MoW3Te8 in Imm2, -2.25% uniaxial strain along [001], other dimensions held by rev-vdW-DF2 => orientationally averaged effective hole mass (harmonic average) 0.541 mₑ, energy difference ΔE with respect to the unstrained lattice 5.701 meV/atom, uniaxial tensile stress (negative in compression) -3.214 GPa
Ge5Si in Imm2, +0.75% biaxial strain in the (001) plane by r2SCAN => orientationally averaged effective hole mass (harmonic average) 0.090 mₑ, energy difference ΔE with respect to the unstrained lattice 1.139 meV/atom, average of the two in-plane principal stresses (tension taken as positive) 1.080 GPa